LAK on r²SCAN geometries predicts that an O atom (bonded to 2 In, 1 Ga and 1 Zn; 3.06 Å from the defect) at interstitial H (charge -1; as a hydroxyl; nearest metals Ga at 2.5 Å, In at 2.7 Å, In at 3.0 Å, Ga at 3.1 Å and Zn at 3.1 Å) in amorphous InGaZnO_x (In/Ga/Zn molar ratio 1/2/1) (remark: such values missed their lab check; a learned potential made the glass; it may ionize in a larger cell; metals trap two of the electrons, and in HSE06 such forms are almost never as stable as charge +1) has a quadrupole coupling C_Q of ¹⁷O of -1.86 MHz.